Computed values

1. BiSbSe2Te, As-for-Se substitution (AsSe) (next to 1 Bi and 2 Sb) in a sheet, 1 in 8: DFT-LDA (remark: doubtful) WF 5.7 eV